Calculations on Sc2NbZn (space group P4/mmm) with rVV10 (remark: doubtful: it includes the strain energy of another functional's geometry) yield an energy of formation of -0.12 eV/atom.

With HSE06, we obtain for SrRuSn3 (space group I4mm) (remark: doubtful: it includes the strain energy of another functional's geometry) an energy of formation of -0.37 eV/atom.

With PBEsol+D3(BJ), we obtain for GaAlSe<sub>3</sub> (space group Cmc2<sub>1</sub>) (remark: doubtful: it includes the strain energy of another functional's geometry) an energy of formation of -0.59 eV/atom.

Calculations on Zn<sub>2</sub>SnGeAs<sub>4</sub> (space group I-4) with r²SCAN yield an energy of formation of -0.24 eV/atom.

Calculations on a sheet of MoReS3Te (space group Pmn21) (1 layer) with r²SCAN+D3(BJ)-ATM yield an energy of formation of -0.48 eV/atom.

Calculations on Zr<sub>6</sub>CuGaGe (space group P-6) with vdW-DF2 yield an energy of formation of -0.31 eV/atom.

With PET-OMAD-S+D3(BJ) (machine-learned potential), we obtain for GaAl2PSb2 (space group Imm2) an energy of formation of -0.14 eV/atom.

Calculations on Y3PdIn2Al3 (space group P-62m) with r²SCAN+SOC (remark: doubtful: it includes the strain energy of another functional's geometry) yield an energy of formation of -0.74 eV/atom.

Calculations on Pt<sub>4</sub>Cu<sub>3</sub>AgBi<sub>8</sub> (space group P-3m1) with PET-MAD-S 1.6 (machine-learned potential) yield an energy of formation of -0.12 eV/atom.

Calculations on PbCdBr<sub>2</sub>I<sub>2</sub> (space group C2/m) with rVV10 yield an energy of formation of -1.04 eV/atom.

Calculations on Ca<sub>2</sub>Ni (space group Cmcm) with LDA (remark: doubtful: it includes the strain energy of another functional's geometry) yield an energy of formation of -0.05 eV/atom.

With r²SCAN, we obtain for Mg8Pt2Bi3 (space group Cmmm) (remark: doubtful: it includes the strain energy of another functional's geometry) an energy of formation of -0.40 eV/atom.

With HSE06, we obtain for Sn<sub>3</sub>SiO<sub>8</sub> (space group P-4m2) an energy of formation of -1.69 eV/atom.

With r²SCAN, we obtain for GaAl<sub>4</sub>PAs<sub>4</sub> (space group Imm2) an energy of formation of -0.61 eV/atom.

Calculations on NaAgInGaTe<sub>4</sub> (space group I-4) with PBEsol yield an energy of formation of -0.33 eV/atom.

Calculations on Y<sub>4</sub>SnSbSe<sub>2</sub> (space group P2/m) with PBEsol yield an energy of formation of -1.43 eV/atom.

With optB88-vdW, we obtain for SrPt<sub>4</sub>P<sub>6</sub> (space group C2/c) (remark: doubtful: it includes the strain energy of another functional's geometry) an energy of formation of -0.81 eV/atom.

With WC, we obtain for Cd2TaNbO7 (space group Cm) (remark: doubtful: it includes the strain energy of another functional's geometry) an energy of formation of -2.15 eV/atom.

Calculations on Na5InS4 (space group P21/m) with r²SCAN yield an energy of formation of -1.24 eV/atom.

With optB88-vdW, we obtain for Sc<sub>2</sub>ZnN (space group Cmcm) (remark: doubtful: it includes the strain energy of another functional's geometry) an energy of formation of -1.38 eV/atom.

Calculations on Y2ScAu (space group Imm2) with r²SCAN yield an energy of formation of -0.48 eV/atom.

With SCAN+rVV10, we obtain for CaAgCuSi<sub>2</sub> (space group I-4m2) (remark: doubtful: it includes the strain energy of another functional's geometry) an energy of formation of -0.34 eV/atom.

With PBEsol, we obtain for In4Ga4Al4P11N (space group Fmm2) an energy of formation of -0.37 eV/atom.

Calculations on Pt<sub>2</sub>Ni<sub>2</sub>Cu<sub>5</sub>Al (space group C2) with SevenNet-l3i5 (machine-learned potential) yield an energy of formation of -0.22 eV/atom.